PBEsol on HSE06 geometries predicts that a Na dopant on an Al site (NaAl) in wurtzite aluminum nitride (charge 0, spin 1, about Cs symmetry, nucleus: N with 3 Al at 1.88 to 1.91 Å and 1 Na at 2.21 Å, with the most spin, mean of 2 alike) has a ¹⁴N isotropic hyperfine coupling constant of 6.28 MHz, a ¹⁴N dipolar HFCC A_dip (A∥ = A_iso + 2A_dip) of 13.3 MHz, a quadrupolar coupling constant CQ for nitrogen-14 of 3.73 MHz and a Voronoi spin population of the atom of 0.572 electrons.
r²SCAN on HSE06 geometries gives C on B's site next to Mg on B's site in h-BN in P63/mmc (at the measured lattice, charge +1, spin 1/2, about C1 symmetry, nucleus: N with 3 B at 1.45 to 1.46 Å, 2.41 Å from the atom with the most spin) (remark: in a test radical the isotropic part was over 25% off the all-electron value) a ¹⁴N isotropic hyperfine coupling constant of 7.98 MHz and a ¹⁴N dipolar HFCC A_dip (A∥ = A_iso + 2A_dip) of 2.49 MHz.
PBEsol on HSE06 geometries predicts that a Pt interstitial (Ptᵢ) in wurtzite gallium nitride (charge +3, spin 1/2, about C1 symmetry, nucleus: N with 4 Ga at 1.96 to 2.03 Å and 1 Pt at 2.39 Å, 2.39 Å from the atom with the most spin) (remark: this charge is never the stable one) has a ¹⁴N isotropic hyperfine coupling constant of 34.7 MHz, a ¹⁴N dipolar HFCC A_dip (A∥ = A_iso + 2A_dip) of 10.3 MHz and a Voronoi spin population of the atom of 0.205 electrons.